DFT results

ωB97M-V//ωB97X-D3(BJ) predicts that the gas-phase dissociation ZnH(NMe2)⁺ → Zn(NMe2) + H⁺ (remark: not checked against measurements) has a ΔE of dissociation at 0 K of 9.43 eV. vdW-DF2 gives thiophene adsorbed on TiN(111), with a full layer of NH in the places of the next N (adsorbed as the whole molecule, 1.08 per square nanometre) (remark: not checked against measurements; an idealized termination) an electronic adsorption energy ΔE_ads, exothermic negative of -0.39 eV. ωB97M-V//ωB97X-D3(BJ) gives gaseous Si(O)H2 (name: dihydridooxosilicon) a vertical IE of 10.79 eV. rev-vdW-DF2 predicts that solid Rh2(C3H3N2)2(CO)4 (C3H3N2 has SMILES c1cn[n-]c1) (molecular crystal, space group Pnma, 4 formula units per primitive cell) has a dens. of 2.282 g/cm^3, a smallest lattice constant of 6.398 Å, a middle lattice constant of 13.144 Å and a lattice constant along the longest cell axis of 15.642 Å. ωB97M-V/SMD//B3LYP-D4 predicts that the first transition state in the aqueous cleavage of the Si-O bond of Si(OSi(OH)3)(OH)2-OSi(OH)3 (a cluster model of SiO2) by acid hydrolysis with H3O⁺ (3 further explicit waters, etchant at 1 mol/L, associative path; at this point: Si-O forms) has a WBI of the Si–O bond to the leaving group of 0.60, an IAO charge on the central Si atom of 1.91 e, a charge of the departing O atom in the intrinsic atomic orbital basis of -1.01 e and a Si-O Wiberg bond order (forming bond) of 0.20. HSE06 on r²SCAN+rVV10 geometries gives tetragonal P42/nmc Hf₀.₅Zr₀.₅O₂ with Sc substituting 6.25% of the cation sites and charge-compensating vacancies on 1.56% of the O sites (εxx = εyy = +1% referred to the polar phase's (111) plane, this phase's own lowest-energy orientation, one SQS realization, Hf₁₅Zr₁₅Sc₂O₆₃) (remark: not checked against measurements) a highest occupied level relative to that of the polar Pca2_1 film, aligned at the anions of -0.03 eV and a lowest unoccupied level relative to that of the polar Pca21 film, aligned at the anions of 0.50 eV. LAK + defect scattering theory gives Nb vacancy in NbSi2 in P6222 (remark: not checked against measurements) a Δρ0,avg/c in the dilute limit of 74.6 μΩ cm per at.%. HSE06+D3(BJ)//r²SCAN+rVV10 gives a single molybdenum adatom on the silicon (100)-(2×1) surface with one hydrogen atom bonded to every dimer atom (remark: the same calculation in r2SCAN+rVV10 missed its lab check on metal adatoms; the adatom is metastable, as it's lower once it enters or rearranges the surface; it lies within the top layers, so is no ordinary adatom) an Eb of the adatom relative to the free atom (negative = bound) of -2.668 eV. LAK gives ZrPdGe in Pnma (at the r2SCAN equilibrium geometry, lattice constants ordered b < a < c) (remark: its Fermi surface is small, so slight doping could change this greatly) a ballistic-limit conductance per cross-sectional area, current crossing the (001) plane of 0.0349 ×10¹⁵ S/m², a ballistic-limit conductance per cross-sectional area, current crossing the (100) plane of 0.0342 ×10¹⁵ S/m², a ballistic-limit conductance per cross-sectional area, current crossing the (010) plane of 0.0491 ×10¹⁵ S/m², a ballistic-limit conductance per cross-sectional area, current crossing the (110) plane of 0.0470 ×10¹⁵ S/m², a ballistic-limit conductance per cross-sectional area, current crossing the (101) plane of 0.0350 ×10¹⁵ S/m² and a ballistic-limit conductance per cross-sectional area, current crossing the (011) plane of 0.0464 ×10¹⁵ S/m². LAK on r²SCAN geometries predicts that an O atom (bonded to 2 In and 1 Zn; 2.38 Å from the defect) at interstitial H (charge -1; as H on metal; nearest metals In at 1.8 Å, In at 2.2 Å, Zn at 2.4 Å, In at 2.5 Å and In at 3.1 Å) in amorphous In-Ga-Zn oxide (In:Ga:Zn = 4:2:3) (remark: such values missed their lab check; a learned potential made the glass; usually not the lowest form at this charge) has a NQCC C_Q for ¹⁷O of 4.92 MHz. r²SCAN-D4//PBE0-D3(BJ) gives the gas-phase reaction Al(EtCp)(CH3)2 → AlH(CH3)2 + cyclo[C(CHCH3)CHCHCHCH] (remark: the same calculation in ωB97M-V missed its lab check) a heat of reaction, ΔH, at 298 K of 179.4 kJ mol⁻¹. HSE06 on r²SCAN geometries gives a Zn atom (bonded to 4 O; 2.85 Å from the defect) at an O vacancy (charge +2; the missing O was bonded to 1 Ga and 2 Zn; nearest metals Zn at 2.6 Å, Zn at 2.8 Å, Zn at 2.9 Å, Ga at 2.9 Å and Ga at 3.5 Å) in amorphous InGaZnO4 (remark: such values missed their lab check; a learned potential made the glass) a ⁶⁷Zn quadrupole coupling C_Q (eQV_zz/h) of -24.0 MHz.